## Ti3TaRu2 in P4/mmm, neutral Ti vacancy (8-fold site), 24-atom cell
r2SCAN meta-GGA results
mean radial displacement of the defect's first coordination shell (positive outward): 0.008 Å
maximum host-atom displacement Δr_max: 0.147 Å

## CsAuTeSe2 in C2/c, neutral Au-on-Te antisite, 30-atom cell
r2SCAN meta-GGA results
mean radial displacement of the defect's first coordination shell (positive outward): 0.174 Å
maximum host-atom displacement Δr_max: 0.403 Å

## Mg2MnGaN4 in Pmn21, neutral N vacancy (site 3 of 3), 32-atom cell
r2SCAN meta-GGA results
mean radial displacement of the defect's first coordination shell (positive outward): 0.039 Å
maximum host-atom displacement Δr_max: 0.164 Å

## Chevrel-phase Mo6BiSe8, neutral point defect V_Se (3-fold site), cell size N_atoms = 30
r2SCAN meta-GGA results
mean radial displacement of the defect's first coordination shell (positive outward): -0.015 Å
maximum host-atom displacement Δr_max: 0.106 Å

## YRuIrSi2 in I-4m2, no. 119, neutral point defect V_Y, cell size N_atoms = 25
r2SCAN meta-GGA results
mean radial displacement of the defect's first coordination shell (positive outward): 0.001 Å
maximum host-atom displacement Δr_max: 0.036 Å

## La3Sc2Ge3 in P63/mcm, no. 193, neutral point defect Ge_Sc, cell size N_atoms = 32
r2SCAN meta-GGA results
mean radial displacement of the defect's first coordination shell (positive outward): 0.381 Å
maximum host-atom displacement Δr_max: 0.504 Å

## lithium superoxide in P21/c, no. 14, neutral point defect V_O (4-fold site), cell size N_atoms = 24
DFT (PBEsol) results
mean radial displacement of the defect's first coordination shell (positive outward): -0.760 Å
maximum host-atom displacement Δr_max: 0.844 Å

## V15Ru in Pm-3m, no. 221, neutral point defect v_V (site 2 of 4), cell size N_atoms = 32
r2SCAN meta-GGA results
mean radial displacement of the defect's first coordination shell (positive outward): -0.101 Å
maximum host-atom displacement Δr_max: 0.102 Å

## BiGaSnTe in R3m, no. 160, neutral point defect V_Bi, cell size N_atoms = 28
r²SCAN+D3(BJ) results
mean radial displacement of the defect's first coordination shell (positive outward): -0.527 Å
maximum host-atom displacement Δr_max: 0.600 Å

## CsPdTe in C2/m, no. 12, neutral point defect V_Pd, cell size N_atoms = 36
r2SCAN meta-GGA results
mean radial displacement of the defect's first coordination shell (positive outward): -0.028 Å
maximum host-atom displacement Δr_max: 0.217 Å

## MgRuCoGe in F-43m, neutral Ge-on-Mg antisite, 32-atom cell
r2SCAN meta-GGA results
mean radial displacement of the defect's first coordination shell (positive outward): -0.090 Å
maximum host-atom displacement Δr_max: 0.103 Å

## LiAg3Br4 in I-42m, no. 121, neutral point defect V_Ag (site 2 of 2), cell size N_atoms = 32
r2SCAN meta-GGA results
mean radial displacement of the defect's first coordination shell (positive outward): -0.154 Å
maximum host-atom displacement Δr_max: 0.214 Å

## Nb2Cu3Al in P63/mmc, no. 194, neutral point defect V_Cu, cell size N_atoms = 36
r2SCAN meta-GGA results
mean radial displacement of the defect's first coordination shell (positive outward): -0.014 Å
maximum host-atom displacement Δr_max: 0.116 Å

## AgCu2I4 in I-4, no. 82, neutral point defect V_Ag, cell size N_atoms = 35
r2SCAN meta-GGA results
mean radial displacement of the defect's first coordination shell (positive outward): -0.179 Å
maximum host-atom displacement Δr_max: 0.200 Å

## Fe7Al2 in P-3m1, no. 164, neutral point defect V_Al, cell size N_atoms = 36
DFT (PBEsol) results
mean radial displacement of the defect's first coordination shell (positive outward): -0.070 Å
maximum host-atom displacement Δr_max: 0.384 Å

## TiMo2Ge6 in C222, neutral Mo vacancy, 36-atom cell
r2SCAN meta-GGA results
mean radial displacement of the defect's first coordination shell (positive outward): -0.060 Å
maximum host-atom displacement Δr_max: 0.139 Å

## Ba2CaMg3 in P4/mmm, no. 123, neutral point defect V_Ba, cell size N_atoms = 24
DFT (PBEsol) results
mean radial displacement of the defect's first coordination shell (positive outward): -0.230 Å
maximum host-atom displacement Δr_max: 0.569 Å

## V2Cr3 in I4/mmm, neutral Cr vacancy (14-fold site), 25-atom cell
r2SCAN meta-GGA results
mean radial displacement of the defect's first coordination shell (positive outward): -0.018 Å
maximum host-atom displacement Δr_max: 0.062 Å

## Cd2SnS2Se in P3m1, neutral Se-on-S antisite (next to 6 Cd), 24-atom cell
r2SCAN meta-GGA results
mean radial displacement of the defect's first coordination shell (positive outward): 0.046 Å
maximum host-atom displacement Δr_max: 0.051 Å

## MgPd14In in P4/mmm, no. 123, neutral point defect V_Pd (site 3 of 5), cell size N_atoms = 32
r2SCAN meta-GGA results
mean radial displacement of the defect's first coordination shell (positive outward): -0.037 Å
maximum host-atom displacement Δr_max: 0.048 Å

## Sr3Rh8B6 in Fmmm, no. 69, neutral point defect V_Rh (site 2 of 3), cell size N_atoms = 34
r2SCAN meta-GGA results
mean radial displacement of the defect's first coordination shell (positive outward): 0.096 Å
maximum host-atom displacement Δr_max: 0.266 Å

## ordered GeS0.125Se0.25Te0.625 in Pm, no. 6, neutral point defect Te_Se (3-fold site), cell size N_atoms = 32
HSE06 hybrid DFT results
mean radial displacement of the defect's first coordination shell (positive outward): 0.099 Å
maximum host-atom displacement Δr_max: 0.105 Å

## cadmium(II) selenide in R3m, no. 160, neutral point defect V_Cd (site 1 of 3), cell size N_atoms = 42
r2SCAN meta-GGA results
mean radial displacement of the defect's first coordination shell (positive outward): -0.176 Å
maximum host-atom displacement Δr_max: 0.185 Å

## TlZnCl3 in C2/m, no. 12, neutral point defect V_Zn, cell size N_atoms = 30
DFT (PBEsol) results
mean radial displacement of the defect's first coordination shell (positive outward): 0.165 Å
maximum host-atom displacement Δr_max: 0.581 Å